Simulation summary

Q: What does DFT-r2SCAN give for BaP10 [Cmc21]?
A: The energy separation ΔE to the next valence band is 0.08 eV.

Task: estimate the DFT-r2SCAN result for Mg2GeS4 [I-42m].
Answer: Ge quadrupolar coupling constant C_Q (absolute value) 6.81 MHz, max. NQR freq. (Ge) 1.14 MHz, V_zz(S) 14.1 ×10²¹ V/m², η_Q(S) 0.36, S quadrupolar coupling constant C_Q (absolute value) 23.6 MHz and max. NQR freq. (S) 12.1 MHz